| crystal | symmetry | case | method | remark | result |
|---|---|---|---|---|---|
| chalcopyrite CdSnAs₂ | - | tungsten dopant on a cadmium site (WCd), 1 of 8 replaced | N12 | doubtful: it includes the strain energy of another functional's geometry | substitution energy 2.8 eV |
| Mn₄CrSe₈ | R3̄m | germanium dopant on a manganese site (GeMn) (site 1 of 2), 1 of 8 replaced | DFT-r2SCAN | - | density of states within about 0.4 eV of the Fermi level 0.304 states/eV per atom; spin polarisation near the Fermi level 95.84 %; net spin moment of the cell 31 μB; largest spin moment on one atom 4.366 μB |
| Ti₃Pd₇ | C2/m | - | DFT-HSE06 | - | calculated band gap 0.0 eV |
| ScNi2Ge2 | I4/mmm | Y substituting for Sc, 1 in 5 | DFT-r2SCAN | - | lattice constant a 3.929 Å; lattice constant c 9.781 Å; mean distance from the doped site to its 16 nearest neighbours 3.095 Å; change in volume per atom 1.474 % |
| LaCoC | P2₁/c | - | DFT-HSE06 | doubtful | calculated band gap 0.3 eV |
| MgBeSe₂ | Cm | neutral missing selenium atom (VSe) (next to 2 Be), 48 atoms/cell | SG4 | - | calculated widest gap near the Fermi level 1.863 eV; calculated gap between filled and empty levels 1.863 eV |
| O₂I | P2₁/c | neutral missing oxygen atom (VO) (site 1 of 4), supercell of 24 atoms, under oxygen-rich conditions | SevenNet-l3i5+D3(BJ) (machine-learned potential) | - | formation energy 1.4 eV |
| Fe₆Co₄PdNi | P2/m | neutral missing cobalt atom (VCo) (site 2 of 2), 24-atom simulation cell, with respect to the elemental phases | PET-OMat-S (machine-learned potential) | - | formation energy 1.5 eV |